Calculated properties

[r²SCAN] RbGaCr₂O₈ [C2/m, No. 12], (112̄)-oriented surface, top layer O, then O and 2 O, from the bulk band edges: CBM depth below vacuum = 5.41 eV